| Formula | Symmetry | Case | Theory | Remark | Result |
|---|---|---|---|---|---|
| As-terminated In0.5Ga0.5As(001)/Al2O3 heterostructure | - | As atom (bonded to 1 Ga at 2.46 Å, 1 Al at 2.51 Å and 1 In at 2.69 Å; 0.0 Å from the defect's centre; 0.8 Å into the In0.5Ga0.5As from the interface) at an As dangling bond (backed by one Al, one Ga and one In) (charge -1; 0.8 Å into the In0.5Ga0.5As from the interface) in a stack | HSE06 ΔSCF | atoms' shifts narrowly missed their lab check; one small model of the interface; the alloy is an ordered stand-in | XPS binding-energy shift of As 3d from the same atom's defect-free value -1.37 eV |
| CuAu-I ordered InGaAs2 | P-4m2 | Ti on Ga's site, In and Ga in alternate (001) planes (the real alloy is mostly random), charge +1, atom: As with 1 Ti at 2.48 Å, 1 Ga at 2.51 Å and 2 In at 2.67 Å, 2.5 Å from the defect | r2SCAN ΔSCF | such values missed their lab check; one k-point can split like atoms by about 0.3 eV | change in arsenic 3d binding energy from its perfect-crystal value 0.12 eV; initial-state component of the arsenic 3d XPS chemical shift, referenced to the defect-free host 0.12 eV; final-state contribution to the As 3d core-level shift relative to the perfect crystal 0.00 eV |
| α-quartz SiO2 | - | V_O–As_Si, charge -1, atom: As with 3 O at 1.82 to 2.06 Å and 1 Si at 2.60 Å, part of the defect | r2SCAN ΔSCF | such values missed their lab check | As 3d core-level binding energy shift relative to substitutional As on the Si site in charge state +1 -5.20 eV; As 3d initial-state CLS vs. As_Si (q = +1) -5.22 eV; final-state component of the As 3d CLS (vs. As_Si with q = +1) 0.02 eV |
| ZB GaAs | - | W_i defect, charge 0, atom: As with 4 Ga at 2.44 to 2.50 Å and 1 W at 2.85 Å, 2.9 Å from the defect | PBEsol ΔSCF on r2SCAN geometries | such values missed their lab check; one k-point can split like atoms by about 0.3 eV | change in arsenic 3d binding energy from its perfect-crystal value -0.05 eV |
| B3 AlAs | - | Al_As defect, charge -2, atom: As with 4 Al at 2.42 to 2.49 Å, 4.1 Å from the defect | PBEsol ΔSCF on r2SCAN geometries | such values missed their lab check | change in arsenic 3d binding energy from its perfect-crystal value -0.67 eV |
| cubic BAs | - | Sb_B defect, charge 0, atom: As with 3 B at 2.04 Å, 1 Sb at 2.66 Å and 3 As at 2.83 Å, 2.7 Å from the defect | r2SCAN ΔSCF | such values missed their lab check | change in arsenic 3d binding energy from its perfect-crystal value -1.05 eV; initial-state component of the arsenic 3d XPS chemical shift, referenced to the defect-free host -0.54 eV; final-state contribution to the As 3d core-level shift relative to the perfect crystal -0.51 eV |
| diamond-cubic Ge | Fd-3m | As on Ge's site next to Si on Ge's site, at the measured lattice, charge +1, atom: As with 1 Si at 2.43 Å and 3 Ge at 2.50 Å, part of the defect | PBEsol ΔSCF on r2SCAN geometries | such values missed their lab check; one k-point can split like atoms by about 0.3 eV; less sure, as charge may have moved towards the hole | As 3d core-level binding energy shift relative to substitutional As on the Ge site in charge state +1 0.04 eV |
| alpha-Al2O3 | R-3c, No. 167 | As_O defect, charge -1, atom: As with 4 Al at 2.13 to 2.21 Å, part of the defect | HSE06 ΔSCF on r2SCAN geometries | such values missed their lab check | As 3d core-level binding energy shift relative to substitutional As on the Al site in charge state +2 -9.04 eV |
| rutile GeO2 | - | V_Ge–As_Ge, charge -3, atom: As with 6 O at 1.71 to 1.95 Å, part of the defect | PBEsol ΔSCF on r2SCAN geometries | such values missed their lab check | As 3d core-level binding energy shift relative to substitutional As on the Ge site in charge state +1 -1.73 eV |
| Si-I | - | C_i–As_Si, charge +1, atom: As with 4 Si at 2.39 to 2.42 Å, part of the defect | HSE06 ΔSCF on r2SCAN geometries | such values missed their lab check; one k-point can split like atoms by about 0.3 eV | As 3d core-level binding energy shift relative to substitutional As on the Si site in charge state +1 -0.27 eV |